{"formula": "amorphous Al2O3 surface with an OH density of 7.2 nm⁻²", "case": "reaction [C5H7O2]* + Mo(cht)(CO)3 → [C5H7O2]Mo(cht)(CO)2* + CO (Mo(cht)(CO)3 = tricarbonyl(cycloheptatriene)molybdenum) at a full inhibitor layer of acetylacetone (enol) (bound by Hacac + OH* → C5H7O2* + H2O; 3.6 per nm²), less one molecule per cell,, 1.11 nm² surface unit cell, gas-phase pressure of 10 Pa", "xc": "transition-state theory on ωB97M-V//r²SCAN+rVV10", "remark": "not checked against measurements; a lower path may exist; from a constrained structure, not a true saddle; one patch of a glass that a learned potential made; the slab has a lower form; the top may be a constrained point on the way into the layer; with estimated vibrations", "log10 of the site-normalized net reaction rate in s⁻¹ at 150 °C, with competing channels neglected": -28.6, "log10 of the site-normalized net reaction rate in s⁻¹ at 250 °C, with competing channels neglected": -23.5, "log10 of the site-normalized net reaction rate in s⁻¹ at 350 °C, with competing channels neglected": -20.1}
{"formula": "bare W(110)", "case": "reaction Mo(NMe2)4 → C8H23MoN4* + H* (by C-H scission; Mo(NMe2)4 = tetrakis(dimethylamido)molybdenum) at a full inhibitor layer of bis(dimethylamino)dimethylsilane (bound by SiMe2(NMe2)2 → SiC4H12N* + C2H6N*; 1.3 per nm²), 1.48 nm² cell, gas at 10 Pa", "xc": "transition-state theory on r²SCAN+rVV10", "remark": "not checked against measurements; assumes that the H is carried off; with estimated vibrations", "log10 of the site-normalized net reaction rate in s⁻¹ at 150 °C, with competing channels neglected": -17.0, "log10 of the site-normalized net reaction rate in s⁻¹ at 250 °C, with competing channels neglected": -14.9, "log10 of the site-normalized net reaction rate in s⁻¹ at 350 °C, with competing channels neglected": -13.5}
{"formula": "amorphous SiO2 with 4.1 OH per nm²", "case": "reaction O-[C4H12NSi]* + Ta(NMe2)5 → O-Ta(NMe2)4* + [C4H12NSi]NMe2 (Ta(NMe2)5 = pentakis(dimethylamido)tantalum) at a full inhibitor layer of bis(dimethylamino)dimethylsilane (bound by SiMe2(NMe2)2 + H* → SiC4H12N* + C2H7N; 2.1 per nm²), 1.45 nm² cell, gas at 10 Pa", "xc": "transition-state theory on rev-vdW-DF2//r²SCAN+rVV10", "remark": "not checked against measurements; a higher saddle may lie on the way; an unconfirmed saddle; one patch of a glass that a learned potential made; the slab has a lower form; with estimated vibrations", "log10 of the site-normalized net reaction rate in s⁻¹ at 150 °C, with competing channels neglected": -39.7, "log10 of the site-normalized net reaction rate in s⁻¹ at 250 °C, with competing channels neglected": -33.2, "log10 of the site-normalized net reaction rate in s⁻¹ at 350 °C, with competing channels neglected": -28.8}
{"formula": "beta-Si3N4 (0001) with 6.0 OH and 6.0 NH groups per nm²", "case": "reaction MoO2Br2 → MoO2Br2(HO)* (in which the surface's Si-O bond parts, with what it took from the surface in brackets), 1.50 nm² surface unit cell, gas-phase pressure of 10 Pa", "xc": "transition-state theory on HSE06-D3(BJ)//r²SCAN+rVV10", "remark": "r2SCAN+rVV10 missed its lab check on sticking probabilities; the product can fall back, so it assumes a further step that takes 1 s; the slab has a lower form; with estimated vibrations", "log10 of the site-normalized net reaction rate in s⁻¹ at 150 °C, with competing channels neglected": -8.8, "log10 of the site-normalized net reaction rate in s⁻¹ at 250 °C, with competing channels neglected": -7.4, "log10 of the site-normalized net reaction rate in s⁻¹ at 350 °C, with competing channels neglected": -8.0, "log10 of the site-normalized net reaction rate in s⁻¹ at 450 °C, with competing channels neglected": -8.7}
{"formula": "clean Mo(110)", "case": "reaction GaMe3 → C3H8Ga* + H* (by C-H scission; GaMe3 = trimethylgallium), 1.12 nm² surface unit cell, gas-phase pressure of 10 Pa", "xc": "transition-state theory on r²SCAN+rVV10", "remark": "this method missed its lab check on sticking probabilities; a lower, reacted state exists; assumes that the H is carried off; with estimated vibrations", "log10 of the site-normalized net reaction rate in s⁻¹ at 150 °C, with competing channels neglected": 4.4, "log10 of the site-normalized net reaction rate in s⁻¹ at 250 °C, with competing channels neglected": 4.3, "log10 of the site-normalized net reaction rate in s⁻¹ at 350 °C, with competing channels neglected": 4.3, "log10 of the site-normalized net reaction rate in s⁻¹ at 450 °C, with competing channels neglected": 4.3}
{"formula": "Cu2O(100) with 5.6 bridging OH/nm² (model of native copper oxide)", "case": "reaction O-H* + RuO4 → O-RuO3(OH)*, 1.43 nm² surface unit cell, gas-phase pressure of 10 Pa", "xc": "transition-state theory on rev-vdW-DF2//r²SCAN+rVV10", "remark": "this method missed its lab check on sticking probabilities; a lower path may exist; a structure isn't fully relaxed; an electron probably moves on adsorption; its electronic state is in doubt; the path was followed in a higher electronic state; the product can fall back, so it assumes a further step that takes 1 s", "log10 of the site-normalized net reaction rate in s⁻¹ at 150 °C, with competing channels neglected": -5.5, "log10 of the site-normalized net reaction rate in s⁻¹ at 250 °C, with competing channels neglected": -4.7, "log10 of the site-normalized net reaction rate in s⁻¹ at 350 °C, with competing channels neglected": -4.7, "log10 of the site-normalized net reaction rate in s⁻¹ at 450 °C, with competing channels neglected": -5.8}
{"formula": "amorphous HfO2 surface with an OH density of 6.7 nm⁻²", "case": "reaction C5H7O2* + H* → Hacac at a full inhibitor layer of acetylacetone (enol) (bound by Hacac + OH* → C5H7O2* + H2O; 3.3 per nm²), simulation cell cross-section 1.19 nm²", "xc": "transition-state theory on r²SCAN+rVV10", "remark": "this method missed its lab check on layers' densities and losses; one patch of a glass that a learned potential made; the loss may only thin the layer", "log10 of the site-normalized net reaction rate in s⁻¹ at 150 °C, with competing channels neglected": -12.2, "log10 of the site-normalized net reaction rate in s⁻¹ at 250 °C, with competing channels neglected": -6.1, "log10 of the site-normalized net reaction rate in s⁻¹ at 350 °C, with competing channels neglected": -2.0, "log10 of the site-normalized net reaction rate in s⁻¹ at 450 °C, with competing channels neglected": 0.9}
{"formula": "clean Cu(111)", "case": "reaction C11H19O2* + H2O → Hthd + OH* at a full inhibitor layer of 2,2,6,6-tetramethyl-3,5-heptanedione (enol) (bound by Hthd → C11H19O2* + ½ H2; 1.3 per nm²), 1.48 nm² surface unit cell, gas-phase pressure of 10 Pa", "xc": "transition-state theory on rev-vdW-DF2//r²SCAN+rVV10", "remark": "r2SCAN+rVV10 missed its lab check on layers' densities and losses; includes a rearrangement of the surface", "log10 of the site-normalized net reaction rate in s⁻¹ at 150 °C, with competing channels neglected": 1.3, "log10 of the site-normalized net reaction rate in s⁻¹ at 250 °C, with competing channels neglected": 2.1, "log10 of the site-normalized net reaction rate in s⁻¹ at 350 °C, with competing channels neglected": 2.6, "log10 of the site-normalized net reaction rate in s⁻¹ at 450 °C, with competing channels neglected": 2.8}